Relaxed structures from a DFT study of a Ge vacancy near the interface of SiO2 on relaxed Si0.25Ge0.75(001)

They can include metastable forms and reference structures, such as a clean host or a free molecule. Learned potentials proposed many of the starting structures, and made any amorphous part.

A periodic cell (Ge69H4O72Si66, charge -3, net moment 1 μB), relaxed in r2SCAN:
211
Lattice="11.2212 0 0 0 11.2212 0 0.0683 0.5976 30.4881" pbc="T T T"
O 10.655 5.423 0.123
O 3.624 0.009 0.283
O 11.144 0.335 0.329
Ge 6.74 1.17 0.527
O 5.355 9.306 0.451
Ge 1.688 7.43 0.578
Si 4.818 4.813 0.76
Si 6.7 6.387 0.766
Si 0.996 1.457 0.89
Si 10.12 10.389 0.884
Si 9.67 4.422 0.967
Si 5.876 8.39 1.727
Si 2.817 0.278 1.758
Ge 2.912 5.783 1.919
Ge 5.685 2.915 1.955
Ge 8.4 0.224 2.11
Ge 0.195 8.745 2.071
Ge 11.014 2.909 2.265
Ge 8.359 5.772 2.345
Ge 4.125 1.601 3.309
Ge 4.318 7.25 3.299
Ge 7.052 9.831 3.32
Ge 1.446 4.362 3.372
Ge 9.881 7.341 3.442
Ge 1.601 10.261 3.436
Ge 7.061 4.177 3.584
Ge 9.816 1.366 3.815
Ge 5.569 0.106 4.67
Si 2.925 8.669 4.686
Si 2.747 2.916 4.814
Ge 5.58 5.725 4.798
Ge 0.025 5.803 4.774
Si 8.515 8.708 4.862
Si 8.463 2.923 5.011
Ge 1.132 1.293 5.805
Si 9.95 10.291 5.921
Si 4.121 4.349 6.128
Ge 7.078 7.202 6.104
Ge 1.468 7.288 6.081
Si 4.222 9.983 6.145
Ge 6.958 1.522 6.196
Si 9.868 4.39 6.22
Ge 2.765 0.216 7.413
Ge 0.101 2.926 7.446
Ge 11.195 8.743 7.403
Ge 5.539 2.99 7.539
Ge 2.791 5.8 7.522
Ge 5.638 8.611 7.513
Ge 8.469 11.351 7.513
Ge 8.457 5.804 7.556
Ge 9.832 1.625 8.918
Ge 1.398 4.361 8.944
Ge 7.037 4.358 8.947
Ge 4.206 7.217 8.935
Ge 9.847 7.279 8.923
Ge 1.449 10.001 8.919
Ge 4.14 1.577 8.95
Ge 7.052 9.988 8.96
Si 8.463 2.991 10.342
Ge 5.592 5.772 10.341
Ge 11.197 5.777 10.337
Si 2.831 8.612 10.344
Ge 11.225 11.398 10.341
Si 2.82 3.02 10.355
Si 8.43 8.618 10.352
Ge 5.604 11.401 10.352
Ge 1.438 1.627 11.749
Ge 7.063 1.617 11.742
Si 4.193 4.383 11.732
Si 9.807 4.364 11.733
Ge 1.431 7.175 11.714
Ge 7.018 7.205 11.728
Si 4.218 9.984 11.719
Si 9.801 9.991 11.699
Ge 5.64 3.071 13.126
Ge 8.408 5.747 13.114
Ge 11.167 8.569 13.053
Ge 2.882 11.405 13.118
Ge 8.47 11.386 13.145
Ge 11.223 3.029 13.176
Ge 2.809 5.738 13.169
Ge 5.572 8.592 13.154
Ge 1.373 9.974 14.398
Ge 9.819 7.118 14.526
Ge 4.324 1.626 14.55
Ge 9.828 1.617 14.601
Ge 4.124 7.205 14.609
Ge 7.075 9.936 14.55
Ge 1.433 4.357 14.694
Ge 6.983 4.475 14.653
Si 8.496 8.55 15.925
Si 2.645 8.608 15.903
Ge 0.068 11.365 15.94
Si 2.866 2.888 16.029
Si 8.41 3.027 15.959
Ge 5.749 11.383 15.976
Ge 11.231 5.842 16.107
Ge 5.553 5.939 16.124
Ge 3.758 10.384 17.012
Si 2.027 0.872 17.112
Si 10.303 9.53 17.107
Si 7.214 1.559 17.326
Si 0.821 7.847 17.253
Ge 9.886 4.226 17.45
Si 4.261 4.305 17.361
Si 7.048 7.403 17.42
H 10.899 3.19 17.965
O 8.41 0.931 18.316
O 7.727 6.305 18.413
Si 5.546 2.676 18.515
O 3.315 5.073 18.524
O 6.479 8.558 18.477
H 3.951 10.032 18.488
O 9.886 9.956 18.661
O 1.854 0.817 18.786
O 1.017 7.703 18.916
O 4.37 1.612 18.975
Si 8.876 5.501 19.208
Si 9.002 11.096 19.385
Si 2.936 1.581 19.713
O 0.898 5.204 19.656
Si 2.392 4.619 19.769
O 9.943 6.594 19.791
O 2.293 3.038 19.897
O 6.2 3.18 19.921
Si 0.325 6.688 19.966
Si 6.653 9.167 19.963
O 7.703 10.388 20.063
O 9.954 0.613 20.501
O 8.151 4.824 20.51
O 5.212 9.695 20.526
Si 6.707 4.264 20.98
O 7.154 8.02 21.02
O 5.585 5.43 21.055
O 3.199 0.968 21.175
O 2.979 5.131 21.178
O 3.97 7.51 21.304
O 0.674 7.112 21.487
Si 4.225 5.97 21.724
Si 4.425 8.99 21.762
Si 10.559 11.455 21.965
O 3.131 9.824 22.235
O 10.078 9.932 22.191
O 0.953 11.457 22.188
O 6.853 3.496 22.385
Si 2.562 11.345 22.381
Si 6.947 7.994 22.628
O 5.545 8.778 22.945
O 9.915 1.216 23.073
Si 0.506 6.842 23.067
O 6.92 6.473 23.159
O 4.231 5.801 23.332
O 11.025 5.422 23.391
O 8.151 8.694 23.405
Si 9.688 9.117 23.519
O 10.738 7.931 23.709
O 3.088 0.666 23.811
O 1.929 6.94 23.814
Si 6.567 3.049 23.906
O 5.184 2.235 24.048
O 7.715 2.003 24.348
Si 9.325 1.922 24.404
O 9.879 3.416 24.448
Si 3.213 6.26 24.513
Si 10.155 4.969 24.685
Si 7.183 5.914 24.665
O 6.567 4.415 24.793
O 8.782 5.812 24.835
O 9.754 10.024 24.813
Si 4.091 1.375 24.88
O 2.81 4.966 25.371
O 3.932 7.357 25.447
O 3.213 2.414 25.736
O 6.532 6.987 25.695
O 9.752 1.156 25.76
O 4.795 11.554 25.908
O 10.996 5.183 26.032
Si 10.253 10.867 26.064
O 0.648 10.829 26.163
Si 5.194 7.575 26.446
Si 3.243 3.853 26.461
O 5.225 9.145 26.834
O 4.692 4.184 27.082
Si 4.553 10.586 27.216
O 9.627 10.209 27.395
O 2.943 10.472 27.384
Si 10.76 5.103 27.635
Si 1.455 11.043 27.569
O 2.225 3.829 27.68
O 5.026 6.696 27.785
O 1.349 1.386 27.903
O 9.25 5.588 27.969
O 10.967 3.565 28.142
Si 5.276 5.151 28.248
O 6.842 4.763 28.33
O 0.62 6.112 28.294
Si 1.191 2.884 28.478
O 5.155 11.158 28.605
O 0.678 10.185 28.693
Si 10.337 9.706 28.777
O 10.37 8.112 28.969
Si 8.1 5.43 29.108
Si 0.238 7.041 29.595
O 4.551 4.963 29.666
O 7.542 6.828 29.746
H 7.477 2.313 29.753
O 1.528 2.91 30.035
O 9.527 10.389 29.977
O 8.688 4.465 30.278
Si 5.166 11.363 30.267
H 2.763 8.994 30.437

A periodic cell (Ge69H4O72Si66, charge -2), relaxed in r2SCAN:
211
Lattice="11.2212 0 0 0 11.2212 0 0.0683 0.5976 30.4881" pbc="T T T"
O 10.556 5.558 0.083
O 11.123 0.342 0.345
Ge 1.664 7.453 0.502
O 5.364 9.299 0.474
O 3.562 11.141 0.458
Ge 6.644 1.196 0.578
Si 4.796 4.83 0.747
Si 6.685 6.391 0.75
Si 0.965 1.492 0.855
Si 9.638 4.489 0.909
Si 10.071 10.403 0.852
Si 5.888 8.387 1.746
Si 2.747 0.359 1.864
Ge 2.899 5.833 1.874
Ge 5.59 2.94 2.017
Ge 0.097 8.681 1.985
Ge 8.364 0.237 2.088
Ge 11.045 3.051 2.143
Ge 8.313 5.751 2.339
Ge 1.488 4.407 3.346
Ge 4.31 7.261 3.299
Ge 7.048 9.852 3.346
Ge 4.041 1.65 3.443
Ge 9.845 7.301 3.426
Ge 1.551 10.062 3.366
Ge 9.813 1.553 3.612
Ge 7.016 4.191 3.611
Ge 5.546 0.119 4.707
Si 2.917 8.635 4.736
Ge 5.543 5.721 4.822
Ge 0.039 5.804 4.751
Si 2.508 2.898 4.949
Si 8.505 8.664 4.855
Ge 0.38 0.397 4.993
Si 8.471 2.931 4.986
Si 4.086 4.3 6.111
Ge 1.481 7.231 6.123
Ge 7.08 7.171 6.113
Si 9.961 10.067 6.087
Ge 7.008 1.494 6.192
Si 9.968 4.316 6.174
Si 4.149 10.039 6.168
Ge 2.574 0.278 7.449
Ge 0.377 2.852 7.358
Ge 5.543 2.949 7.519
Ge 2.847 5.773 7.549
Ge 0.025 8.621 7.536
Ge 5.629 8.628 7.533
Ge 8.53 11.354 7.542
Ge 8.504 5.726 7.56
Ge 4.133 1.538 8.94
Ge 9.977 1.617 8.872
Ge 7.058 4.299 8.938
Ge 1.457 4.35 8.971
Ge 4.245 7.198 8.957
Ge 9.848 7.196 8.971
Ge 1.483 9.949 8.998
Ge 7.088 9.978 8.961
Si 8.529 2.952 10.313
Ge 5.637 5.738 10.349
Si 2.872 3.003 10.38
Ge 11.226 5.735 10.374
Si 2.877 8.563 10.393
Si 8.445 8.588 10.369
Ge 0.029 11.361 10.381
Ge 5.632 11.38 10.353
Ge 7.114 1.591 11.73
Si 9.834 4.321 11.747
Ge 1.47 7.133 11.746
Ge 7.045 7.175 11.743
Si 4.259 9.96 11.736
Si 9.821 9.958 11.721
Ge 1.476 1.605 11.761
Si 4.239 4.359 11.754
Ge 5.692 3.045 13.132
Ge 8.44 5.719 13.124
Ge 11.198 8.537 13.068
Ge 2.92 11.385 13.129
Ge 0.036 2.998 13.193
Ge 2.847 5.698 13.197
Ge 5.604 8.565 13.173
Ge 8.493 11.357 13.16
Ge 1.408 9.953 14.403
Ge 9.851 7.086 14.539
Ge 4.361 1.604 14.557
Ge 9.854 1.592 14.615
Ge 4.153 7.181 14.622
Ge 7.101 9.913 14.568
Ge 1.463 4.327 14.716
Ge 7.017 4.454 14.667
Si 8.524 8.521 15.929
Si 2.677 8.589 15.909
Ge 0.102 11.343 15.945
Si 2.902 2.861 16.04
Si 8.443 3.012 15.975
Ge 5.772 11.361 15.988
Ge 0.039 5.814 16.124
Ge 5.582 5.917 16.132
Ge 3.785 10.363 17.025
Si 2.058 0.851 17.127
Si 10.329 9.508 17.104
Si 7.23 1.547 17.331
Si 0.85 7.831 17.253
Si 4.281 4.294 17.373
Si 7.074 7.384 17.427
Ge 9.913 4.207 17.477
H 10.929 3.171 17.987
O 8.433 0.905 18.296
O 7.745 6.278 18.413
Si 5.569 2.671 18.534
O 3.324 5.077 18.514
O 6.506 8.545 18.472
H 3.981 10.008 18.498
O 9.91 9.935 18.653
O 1.884 0.801 18.797
O 1.042 7.707 18.913
O 4.394 1.611 18.997
Si 8.899 5.497 19.226
Si 9.028 11.081 19.374
Si 2.952 1.588 19.724
O 0.915 5.221 19.675
Si 2.406 4.625 19.768
O 9.961 6.607 19.783
O 2.296 3.043 19.868
O 6.241 3.187 19.923
Si 0.341 6.708 19.974
Si 6.675 9.159 19.96
O 7.731 10.376 20.056
O 9.99 0.615 20.467
O 8.177 4.834 20.536
O 5.233 9.695 20.512
Si 6.727 4.274 20.992
O 7.165 8.009 21.017
O 5.604 5.44 21.053
O 3.205 1.004 21.198
O 3.006 5.122 21.177
O 3.981 7.516 21.291
O 0.676 7.162 21.488
Si 4.242 5.979 21.72
Si 4.439 8.997 21.748
Si 10.575 11.47 21.942
O 3.147 9.836 22.216
O 10.067 9.957 22.171
O 0.964 11.456 22.196
O 6.848 3.51 22.4
Si 2.575 11.352 22.389
Si 6.953 7.992 22.625
O 5.555 8.786 22.935
O 9.92 1.25 23.025
Si 0.522 6.911 23.072
O 6.912 6.479 23.175
O 4.242 5.826 23.331
O 11.036 5.497 23.399
O 8.165 8.682 23.395
Si 9.684 9.156 23.509
O 10.775 8.011 23.732
O 3.109 0.654 23.826
O 1.954 7.002 23.799
Si 6.577 3.061 23.922
O 5.194 2.25 24.079
O 7.721 2.002 24.344
Si 9.334 1.966 24.35
O 9.836 3.478 24.341
Si 3.225 6.307 24.502
Si 10.148 5.008 24.663
Si 7.189 5.936 24.684
O 6.597 4.426 24.816
O 9.693 10.099 24.782
Si 4.087 1.395 24.895
O 8.792 5.87 24.852
O 2.798 5.02 25.362
O 3.944 7.399 25.444
O 9.82 1.242 25.712
O 3.185 2.453 25.705
O 6.532 7.005 25.721
O 10.987 5.131 26.024
Si 10.24 10.93 26.017
O 4.771 11.599 25.967
O 0.632 10.809 26.121
Si 3.22 3.889 26.432
Si 5.193 7.606 26.459
O 5.223 9.175 26.874
O 4.665 4.204 27.071
Si 4.518 10.604 27.248
O 9.589 10.316 27.361
O 2.908 10.453 27.377
Si 1.43 11.054 27.523
O 2.194 3.863 27.649
Si 10.739 5.098 27.622
O 1.335 1.408 27.817
O 4.999 6.719 27.793
O 9.23 5.599 27.943
O 10.954 3.58 28.185
Si 5.25 5.169 28.233
O 6.817 4.785 28.309
O 0.586 6.131 28.271
Si 1.189 2.887 28.436
Si 10.297 9.773 28.721
O 0.636 10.252 28.677
O 5.044 11.18 28.677
O 10.339 8.174 28.869
Si 8.076 5.451 29.074
Si 0.184 7.105 29.522
O 4.542 4.96 29.663
O 7.527 6.847 29.734
H 7.339 2.376 29.799
O 9.485 10.419 29.944
O 1.583 2.843 29.984
O 8.665 4.485 30.247
Si 5.095 11.357 30.334
H 2.707 9.077 30.41

A periodic cell (Ge69H4O72Si66, charge -2), relaxed in r2SCAN:
211
Lattice="11.2212 0 0 0 11.2212 0 0.0683 0.5976 30.4881" pbc="T T T"
O 3.49 0.049 0.205
O 10.561 5.795 0.286
O 10.978 0.394 0.438
Ge 6.528 1.303 0.45
O 5.26 9.422 0.524
Si 4.776 4.869 0.695
Si 6.629 6.462 0.702
Ge 1.905 7.649 0.7
Si 0.88 1.528 0.826
Si 9.636 4.612 0.946
Si 9.878 10.617 1.141
Si 2.71 0.302 1.671
Si 5.86 8.434 1.704
Ge 5.541 2.979 1.93
Ge 2.916 5.778 1.897
Ge 8.101 0.487 2.101
Ge 10.974 3.078 2.134
Ge 8.216 5.805 2.333
Ge 1.815 9.429 2.601
Ge 10.694 9.686 3.246
Ge 4.058 1.545 3.276
Ge 1.428 4.375 3.334
Ge 4.419 7.122 3.283
Ge 7.021 9.844 3.305
Ge 9.754 7.316 3.488
Ge 9.914 1.403 3.614
Ge 7.019 4.121 3.554
Si 2.938 8.5 4.567
Ge 5.512 11.277 4.637
Ge 11.183 5.759 4.741
Si 2.661 2.848 4.766
Ge 5.546 5.575 4.807
Si 8.49 2.847 4.872
Si 8.267 8.487 4.899
Ge 1.092 1.255 5.82
Si 9.891 9.878 5.855
Ge 1.472 7.169 6.024
Ge 6.983 1.459 6.086
Si 4.085 4.217 6.109
Si 4.126 9.934 6.057
Si 9.819 4.316 6.156
Ge 6.899 7.057 6.184
Ge 2.719 0.156 7.384
Ge 0.042 2.862 7.41
Ge 11.231 8.569 7.41
Ge 8.525 11.287 7.368
Ge 5.555 2.881 7.491
Ge 2.786 5.697 7.486
Ge 8.42 5.707 7.533
Ge 5.505 8.548 7.495
Ge 7.068 9.904 8.838
Ge 4.152 1.475 8.906
Ge 9.818 1.53 8.878
Ge 1.389 4.264 8.899
Ge 7.01 4.267 8.924
Ge 4.146 7.133 8.937
Ge 9.825 7.161 8.902
Ge 1.426 9.93 8.894
Si 2.826 2.93 10.306
Si 8.443 2.9 10.305
Ge 5.576 5.7 10.313
Ge 11.193 5.677 10.305
Si 2.792 8.537 10.333
Si 8.414 8.542 10.292
Ge 5.636 11.311 10.286
Ge 11.209 11.32 10.317
Ge 7.055 1.534 11.71
Ge 1.44 1.551 11.713
Si 4.181 4.304 11.697
Si 9.794 4.278 11.698
Ge 1.404 7.095 11.693
Ge 7.012 7.136 11.692
Si 4.231 9.904 11.667
Si 9.778 9.913 11.66
Ge 11.144 8.495 13.024
Ge 5.637 2.997 13.092
Ge 11.224 2.959 13.141
Ge 2.802 5.665 13.134
Ge 8.408 5.68 13.082
Ge 5.574 8.528 13.127
Ge 2.901 11.334 13.076
Ge 8.461 11.311 13.115
Ge 1.378 9.901 14.349
Ge 4.332 1.556 14.529
Ge 9.807 7.058 14.512
Ge 7.071 9.879 14.536
Ge 9.826 1.547 14.563
Ge 6.982 4.405 14.622
Ge 4.119 7.138 14.569
Ge 1.428 4.295 14.661
Si 8.42 2.96 15.934
Si 2.647 8.547 15.868
Si 8.498 8.503 15.914
Ge 0.081 11.304 15.889
Si 2.868 2.829 15.989
Ge 5.765 11.333 15.98
Ge 11.235 5.787 16.079
Ge 5.552 5.884 16.085
Ge 3.761 10.323 16.984
Si 2.033 0.818 17.075
Si 10.312 9.496 17.095
Si 0.824 7.796 17.232
Si 4.255 4.257 17.319
Si 7.241 1.519 17.351
Ge 9.901 4.163 17.414
Si 7.045 7.354 17.395
H 10.92 3.13 17.923
O 7.724 6.223 18.345
O 8.436 0.927 18.366
Si 5.538 2.643 18.499
O 3.3 5.033 18.466
O 6.501 8.496 18.474
H 3.942 9.961 18.459
O 9.94 9.969 18.646
O 1.851 0.776 18.744
O 4.366 1.562 18.92
O 1.019 7.653 18.892
Si 8.877 5.443 19.157
Si 9.042 11.071 19.416
O 0.899 5.163 19.64
Si 2.935 1.542 19.672
Si 2.397 4.583 19.731
O 9.936 6.551 19.722
O 2.297 3.001 19.845
O 6.126 3.183 19.917
Si 0.314 6.643 19.943
Si 6.684 9.117 19.958
O 7.747 10.325 20.049
O 8.147 4.771 20.453
O 5.247 9.667 20.508
O 9.969 0.542 20.58
Si 6.691 4.268 20.95
O 5.606 5.47 21.027
O 7.188 7.981 21.021
O 3.205 0.942 21.134
O 3.008 5.093 21.129
O 3.937 7.507 21.233
O 0.616 7.072 21.47
Si 4.222 5.978 21.675
Si 4.432 8.964 21.729
Si 10.589 11.609 22.082
O 3.161 9.817 22.223
O 0.981 11.423 22.196
O 6.843 3.522 22.36
Si 2.592 11.335 22.365
Si 6.959 7.957 22.628
O 9.924 10.29 22.688
O 5.532 8.704 22.917
O 10.155 1.633 23.023
Si 0.464 6.886 23.065
O 6.978 6.438 23.163
O 4.223 5.844 23.287
O 8.114 8.69 23.438
O 10.97 5.488 23.469
O 10.745 8.044 23.654
O 3.141 0.684 23.777
O 1.909 6.968 23.771
Si 9.604 9.157 23.765
Si 6.63 3.075 23.887
O 5.296 2.188 24.045
O 7.867 2.127 24.293
Si 9.47 2.053 24.438
Si 3.202 6.303 24.465
Si 7.194 5.924 24.691
Si 4.141 1.391 24.849
O 6.577 4.426 24.794
Si 10.208 5.089 24.848
O 10.031 3.495 24.85
O 8.781 5.844 24.956
O 2.832 5.007 25.337
O 9.548 9.671 25.278
O 3.907 7.406 25.405
O 9.787 1.022 25.633
O 3.271 2.464 25.67
O 6.497 7.009 25.679
O 4.8 11.572 25.906
O 11.102 5.519 26.121
Si 10.165 10.796 26.234
O 0.561 10.643 26.272
Si 3.291 3.892 26.411
Si 5.159 7.605 26.416
O 5.186 9.168 26.829
O 4.744 4.21 27.034
Si 4.521 10.61 27.199
O 2.913 10.545 27.379
O 1.256 1.488 27.648
O 2.281 3.87 27.643
Si 1.424 11.108 27.576
Si 10.854 5.317 27.716
O 9.616 10.549 27.741
O 4.982 6.727 27.757
O 9.332 5.809 27.998
O 10.999 3.732 28.092
Si 5.309 5.192 28.193
O 6.9 4.889 28.254
Si 1.177 2.938 28.354
O 0.717 6.193 28.555
O 5.117 11.167 28.601
O 10.561 8.29 28.885
O 0.742 10.461 28.894
Si 10.434 9.889 28.998
Si 8.131 5.577 29.057
O 4.598 4.949 29.614
H 7.346 2.453 29.728
O 7.525 6.943 29.719
Si 0.286 7.261 29.74
O 1.491 2.793 29.912
O 8.742 4.609 30.215
Si 5.06 11.423 30.237
H 3.101 8.756 30.272
O 9.685 10.165 30.388

A periodic cell (Ge69H4O72Si66, charge -2), relaxed in r2SCAN:
211
Lattice="11.2212 0 0 0 11.2212 0 0.0683 0.5976 30.4881" pbc="T T T"
O 10.729 5.316 0.168
O 3.688 0.029 0.277
O 11.151 0.313 0.338
O 5.356 9.267 0.416
Ge 6.808 1.128 0.564
Ge 1.72 7.378 0.56
Si 4.838 4.776 0.757
Si 6.717 6.353 0.763
Si 1.005 1.432 0.898
Si 10.151 10.342 0.874
Si 9.685 4.361 0.993
Si 2.849 0.275 1.731
Si 5.867 8.359 1.697
Ge 2.932 5.746 1.913
Ge 5.721 2.885 1.951
Ge 0.235 8.704 2.038
Ge 8.449 0.143 2.16
Ge 8.382 5.753 2.338
Ge 11.029 2.82 2.351
Ge 4.131 1.606 3.3
Ge 4.326 7.227 3.284
Ge 7.003 9.802 3.301
Ge 1.446 4.361 3.371
Ge 9.896 7.336 3.418
Ge 1.62 10.249 3.384
Ge 7.108 4.14 3.573
Ge 9.83 1.254 3.968
Ge 5.56 0.115 4.663
Si 2.939 8.673 4.655
Si 2.787 2.964 4.801
Ge 5.614 5.72 4.78
Ge 0.024 5.809 4.766
Si 8.458 8.663 4.809
Si 8.477 2.899 5.065
Ge 1.172 1.43 5.818
Si 9.775 10.313 5.875
Ge 1.465 7.32 6.042
Si 4.132 4.397 6.128
Ge 7.057 7.202 6.119
Si 4.204 10.001 6.127
Ge 6.905 1.556 6.212
Si 9.868 4.416 6.227
Ge 11.214 8.831 7.329
Ge 2.756 0.25 7.396
Ge 8.416 0.19 7.537
Ge 0.11 2.987 7.469
Ge 2.784 5.854 7.51
Ge 5.619 8.64 7.505
Ge 5.517 3.04 7.554
Ge 8.453 5.827 7.557
Ge 4.123 1.616 8.946
Ge 9.837 1.661 8.914
Ge 1.407 4.42 8.95
Ge 4.199 7.249 8.935
Ge 9.836 7.352 8.873
Ge 1.436 10.054 8.904
Ge 7.031 4.391 8.955
Ge 7.025 10.008 8.964
Ge 5.591 0.218 10.347
Ge 11.218 0.214 10.343
Si 8.461 3.023 10.338
Ge 5.585 5.806 10.343
Ge 11.195 5.85 10.31
Si 2.818 8.649 10.328
Si 8.424 8.655 10.343
Si 2.811 3.059 10.357
Ge 1.43 1.665 11.749
Ge 7.059 1.65 11.736
Si 4.189 4.416 11.732
Si 9.803 4.417 11.711
Ge 1.426 7.22 11.711
Ge 7.013 7.239 11.722
Si 4.204 10.02 11.709
Si 9.795 10.024 11.694
Ge 5.636 3.101 13.122
Ge 8.401 5.78 13.107
Ge 5.562 8.625 13.145
Ge 11.158 8.603 13.051
Ge 2.874 11.439 13.115
Ge 8.461 11.416 13.139
Ge 11.214 3.076 13.163
Ge 2.802 5.771 13.163
Ge 1.368 10.002 14.395
Ge 4.321 1.653 14.546
Ge 9.813 7.146 14.522
Ge 7.068 9.965 14.543
Ge 9.821 1.651 14.587
Ge 6.981 4.501 14.646
Ge 4.121 7.231 14.604
Ge 1.427 4.39 14.69
Si 2.639 8.633 15.899
Si 8.486 8.574 15.919
Ge 0.059 11.395 15.929
Si 2.86 2.914 16.02
Si 8.406 3.052 15.955
Ge 5.745 11.41 15.97
Ge 11.221 5.867 16.104
Ge 5.55 5.958 16.117
Ge 3.755 10.409 17.003
Si 2.021 0.896 17.1
Si 10.293 9.558 17.1
Si 7.213 1.582 17.327
Si 0.813 7.871 17.253
Ge 9.885 4.242 17.446
Si 4.262 4.32 17.356
Si 7.045 7.418 17.418
H 10.905 3.202 17.937
O 8.408 0.951 18.312
O 7.733 6.316 18.397
Si 5.537 2.684 18.517
O 3.325 5.092 18.517
O 6.471 8.563 18.476
H 3.953 10.056 18.476
O 9.878 9.98 18.651
O 1.845 0.828 18.77
O 1.002 7.719 18.913
O 4.362 1.614 18.957
Si 8.87 5.509 19.209
Si 8.989 11.111 19.386
O 0.902 5.211 19.62
Si 2.929 1.586 19.703
Si 2.395 4.627 19.756
O 9.942 6.594 19.793
O 2.295 3.046 19.869
O 6.179 3.187 19.924
Si 0.326 6.687 19.961
Si 6.641 9.174 19.965
O 7.686 10.402 20.048
O 9.936 0.614 20.514
O 8.138 4.826 20.5
O 5.196 9.694 20.52
Si 6.698 4.265 20.986
O 7.152 8.037 21.024
O 5.58 5.434 21.069
O 3.185 0.972 21.163
O 2.974 5.128 21.171
O 3.958 7.509 21.304
O 0.692 7.075 21.485
Si 4.214 5.971 21.729
Si 4.41 8.991 21.759
Si 10.547 11.442 21.973
O 3.113 9.826 22.223
O 10.093 9.907 22.181
O 0.941 11.468 22.185
O 6.854 3.488 22.385
Si 2.549 11.348 22.372
Si 6.939 8.013 22.634
O 5.527 8.782 22.944
O 9.887 1.175 23.095
Si 0.497 6.792 23.061
O 6.929 6.489 23.159
O 4.213 5.799 23.336
O 11.038 5.359 23.383
O 8.129 8.738 23.414
Si 9.688 9.09 23.505
O 10.678 7.851 23.665
O 3.081 0.663 23.802
O 1.905 6.921 23.838
Si 6.557 3.045 23.907
O 5.177 2.226 24.05
Si 9.312 1.885 24.431
O 7.706 2.01 24.367
O 9.912 3.361 24.498
Si 3.2 6.245 24.526
Si 10.162 4.927 24.681
Si 7.184 5.904 24.656
O 6.539 4.418 24.783
O 8.781 5.759 24.818
O 9.837 9.966 24.811
Si 4.084 1.36 24.876
O 2.808 4.947 25.387
O 3.931 7.333 25.464
O 3.209 2.39 25.748
O 6.543 6.976 25.696
O 9.708 1.088 25.782
O 4.782 11.527 25.9
O 10.998 5.184 26.027
Si 10.266 10.818 26.077
O 0.661 10.841 26.204
Si 5.204 7.554 26.45
Si 3.245 3.83 26.47
O 5.231 9.124 26.847
O 4.697 4.158 27.088
Si 4.564 10.57 27.216
O 9.648 10.116 27.395
O 2.959 10.453 27.432
Si 10.764 5.072 27.623
Si 1.466 11.016 27.612
O 2.238 3.798 27.702
O 5.054 6.67 27.791
O 1.37 1.35 27.993
O 9.256 5.554 27.98
O 10.97 3.531 28.12
Si 5.287 5.123 28.248
O 0.62 6.074 28.302
O 6.848 4.713 28.357
Si 1.192 2.868 28.498
O 5.195 11.161 28.593
O 0.686 10.124 28.713
Si 10.345 9.644 28.791
Si 8.112 5.386 29.115
O 10.367 8.056 29.052
Si 0.25 6.971 29.622
O 4.557 4.941 29.67
H 7.584 2.268 29.811
O 7.559 6.788 29.752
O 9.533 10.367 29.973
O 1.481 2.944 30.068
Si 5.212 11.341 30.248
O 8.709 4.43 30.294
H 2.787 8.947 30.42
